PBEsol on rescaled r2SCAN geometries run on Ta (space group Im3̄m), argon interstitial, Ar partial pressure 1 bar, compound phases not considered (remark: not checked against measurements) finished: log10 of the argon solubility (atoms per host atom) at 100 °C = -121.2, log10 of the argon solubility (atoms per host atom) at 400 °C = -70.1, log10 of the argon solubility (atoms per host atom) at 800 °C = -46.4
r2SCAN+rVV10 on rescaled r2SCAN geometries run on PtAl2 (space group Fm-3m), interstitial Ar, Ar takes a site of Pt and pushes that atom out, under 1 bar of Ar, if no compound forms (remark: not checked against measurements; the lowest interstitial has a host atom off its site, which may take a high barrier to reach; in the undisturbed crystal it would dissolve less, bind to vacancies much more strongly and perhaps move faster) finished: log10 of the argon solubility (atoms per host atom) at 100 °C = -68.5, log10 of the argon solubility (atoms per host atom) at 400 °C = -40.5, log10 of the argon solubility (atoms per host atom) at 800 °C = -27.5